Computed values

C$_{14}$H$_{14}$IN$_{3}$O$_{2}$ in P$\bar{1}$ by r2SCAN+rVV10 => calculated smallest direct gap 3.49 eV, calculated E$_{gap}$ with SO coupling 3.43 eV
NaHfO(AsO4) in C2/c by r2SCAN shifted to the HSE06 gap => photon energy at which the direct absorption coefficient reaches 1 μm⁻¹ 5.36 eV, calculated absorption threshold measured from the band-gap energy 0.35 eV, photon energy at which the direct absorption coefficient reaches 10 μm⁻¹ 6.54 eV, direct absorption coefficient at 589 nm 0.00 per μm, ideal solar cell efficiency η (thickness L = 0.5 μm, direct absorption) 0.0 %